DFT results

MgSb2H4F16 (P-1) | r²SCAN+rVV10 | splitting of the top two valence bands: 0.00 eV
orthorhombic Fe-Ru-Ir compound FeRu2Ir (Pnma, orthorhombic) | DFT-r2SCAN | volume per atom: 13 Å3/atom
Mg3P2 (R-3c) | r²SCAN shifted to the HSE06 gap | theoretical onset energy in excess of the band gap E_g: 0.63 eV | threshold energy for direct absorption of 10 per micrometer: 3.20 eV | absorption coefficient at 589 nm from direct transitions: 0.079 per μm | ideal solar cell efficiency η (thickness L = 0.5 μm, direct absorption): 9.8 %
orthorhombic Rb2BeSe2 (rubidium beryllium selenide) (Ibam, orthorhombic) | r²SCAN+rVV10 | rubidium 4p occupation number per atom: 6.0 | normalized first moment of the occupied Rb 4p projected density of states about the VBM: -10.80 eV | selenium 4p occupation number per atom: 4.9 | normalized first moment of the occupied Se 4p projected density of states about the VBM: -1.45 eV
Rb2KWCl8 (P-1) | r²SCAN+U+rVV10 | magnitude of the W spin magnetic moment with spin-orbit coupling: 0.63 μ_B | net spin moment with SOC: 0.97 μB per formula unit
SrHgO2 (R-3m) | r²SCAN shifted to the HSE06 gap | threshold energy for direct absorption of 1 per micrometer: 4.38 eV | theoretical onset energy in excess of the band gap E_g: 0.40 eV | threshold energy for direct absorption of 10 per micrometer: 4.57 eV | absorption coefficient at 589 nm from direct transitions: 0.00 per μm | ideal solar cell efficiency η (thickness L = 0.5 μm, direct absorption): 0.0 %
trigonal ordered Rb0.5K0.5SnBi (P3m1, trigonal) | r²SCAN with spin–orbit coupling | energy separation of the spin-split valence bands: 120 meV | magnitude of the conduction-band spin splitting: 6 meV | spin-splitting coefficient α_CB: 0.17 eV Å
tetragonal DyCo2Si2 (dysprosium cobalt silicide) (I4/mmm, tetragonal) | DFT-r2SCAN | elastic constant C11: 289 GPa | elastic constant C12: 104 GPa | elastic constant C13: 102 GPa | elastic constant C33: 254 GPa | elastic constant C44: 125 GPa | elastic constant C66: 134 GPa